DFT results

Within GFN1-xTB (tight binding), 8H-SiC [P63mc] (-1.5% uniaxial strain along [11-20]) is found to have an average electron effective mass of 0.54 m_0. As measured, unstrained SiC (α, wurtzite, P63mc) has an electron mass of 0.6 m_e.
MgSiO$_3$ [R32, No. 155] was studied in MACE-MPA-0 (machine-learned potential), where its elastic stiffness c44 equals 117.6 GPa, its ν$_{VRH}$ equals 0.260, its polycrystalline longitudinal elastic wave velocity v$_l$ equals 9.836 km s⁻¹, its transverse sound velocity v$_t$ of the polycrystalline aggregate equals 5.599 km s⁻¹ and its elastic Debye temperature θ$_D$ equals 893.2 K. Experiment gives MgSiO3 (enstatite, Pbca) a Poisson's ratio of 0.22 and a Debye temperature of 719 K. Experiment gives MgSiO3 (perovskite, Pnma) a longitudinal speed of sound of 10.94 km/s (298 K) and a transverse speed of sound of 6.57 km/s (298 K, Brillouin scattering).
NaInFe4O8 [F-43m] was studied in rSCAN (remark: not the ground state; doubtful), where its largest on-site spin moment equals 4.136 μ_B.
Within GFN1-xTB (tight binding), hexagonal-diamond Ge [P6$_3$/mmc, No. 194] ((10-10) biaxial strain, ε = +2.4%) is found to have a lowest zone-center optical phonon frequency (negative if imaginary) of 52.39 1/cm.